| formula | system | theory | remark | result |
|---|---|---|---|---|
| dimerized Si(100) (2×1) fully covered by NH2/H pairs, one per dimer, with the NH2 groups in line along one side of the row | Ru atom (in O2Ru; bonded to 2 O, and to 3 Si of the surface) of reacted RuO4 (split into ORu (on Si) and 3 × O (on Si)), surface coverage 0.85 nm⁻² | PBEsol ΔSCF on r²SCAN+rVV10 geometries | not checked against measurements; other products may be lower; less sure, as electrons probably drifted into a level that the hole pulls down; less sure for a transition metal in a compound | Ru 3d5/2 BE shift from Ru with 4 bonded O neighbors in RuO4 vapor -11.38 eV |
| clean RuAl(110) | surface Ru atom (bonded to 6 Al and 4 Ru, and to 2 C and Co of the adsorbate; 0.2 Å above the adsorbate-free surface's top heavy atom; one of 2 alike) beside intact adsorbed CoCp2, surface coverage 1.00 nm⁻² | PBEsol ΔSCF on r²SCAN+rVV10 geometries | its lab check passed, but had no case like this; partly dissociated, with a bond stretched by over 18%; may be in another magnetic state; at best metastable, as a reacted form is lower | XPS chemical shift of Ru 3d5/2 from the substrate component 0.35 eV |
| clean W(110) | Ru atom (bonded to 6 C, and to 4 W of the surface) of intact adsorbed Ru(EtCp)2, surface coverage 0.88 nm⁻² | r²SCAN ΔSCF on r²SCAN+rVV10 geometries | not checked against measurements; partly dissociated, with a bond stretched by over 18%; less sure for a transition metal in a compound | core-level Ru 3d5/2 binding-energy shift (relative to Ru bonded to 10 C in gaseous Ru(EtCp)2, after adding the adsorbate-free surface's work function) -0.57 eV; initial-state part of the Ru 3d5/2 shift (relative to Ru bonded to 10 C in gaseous Ru(EtCp)2, after adding the adsorbate-free surface's work function) 2.21 eV; final-state (screening) part of the Ru 3d5/2 shift (relative to Ru bonded to 10 C in gaseous Ru(EtCp)2, after adding the adsorbate-free surface's work function) -2.78 eV |
| TiN(111) with a complete NH monolayer at the would-be N positions | Ru atom (bonded to 4 O) of intact adsorbed RuO4, surface coverage 1.08 nm⁻² | r²SCAN ΔSCF on r²SCAN+rVV10 geometries | not checked against measurements; an idealized termination; a bond of the surface opens; less sure for a transition metal in a compound | EB(Ru 3d5/2) + Φ(adsorbate-free surface) − EB(Ru 3d5/2 of Ru bonded to 4 O in gas-phase RuO4) -10.40 eV; initial-state Ru 3d5/2 binding energy shift (vs. Ru bound to 4 O in gaseous RuO4, work function of the adsorbate-free surface added) -5.89 eV; final-state (FS) term of the Ru 3d5/2 CLS (ref. Ru bound to 4 O in RuO4 gas, adsorbate-free surface WF added) -4.51 eV |